DFT results

According to r2SCAN, CaRuO₄ (space group P1̄, triclinic) has a magnetic moment per atom of 0.00 μB per atom.

At the r2SCAN level, Cu₂MgSiS₄ (space group I4̄2m, tetragonal) shows an ordinary refractive index of 2.432 and a refractive index for polarisation parallel to the c-axis of 2.520.

According to r2SCAN, YIn(AsO₄)₂ (space group I4̄m2, tetragonal) has an Y c-axis RMS displacement at 298 K of 0.059 Å, a root-mean-square displacement of yttrium perpendicular to the c axis at 298 K of 0.068 Å, an In c-axis RMS displacement at 298 K of 0.065 Å, a root-mean-square displacement of indium perpendicular to the c axis at 298 K of 0.075 Å, an As c-axis RMS displacement at 298 K of 0.055 Å and a root-mean-square displacement of arsenic perpendicular to the c axis at 298 K of 0.070 Å.

At the r²SCAN + SOC level, holes in tetragonal CsAuBr3 perovskite (space group I4/mmm) (remark: The undoped crystal's own electrons and holes change the coefficient by 10 μV/K or more up to 10¹⁹ per cm³ at 600 K and up to 10¹⁹ at 900 K, and the second set's often at heavier doping and lower temperature too. Those values hang on the gap, and on giving electrons and holes the same relaxation time. r2SCAN usually makes a gap too narrow. HSE06 gives these bands a gap of 0.72 eV) shows a S (300 K, doping 1e+18 cm⁻³) of 449 μV K⁻¹, a S (300 K, doping 1e+19 cm⁻³) of 257 μV K⁻¹, a S (300 K, doping 1e+20 cm⁻³) of 101 μV K⁻¹ and a S (300 K, doping 1e+21 cm⁻³) of 26 μV K⁻¹.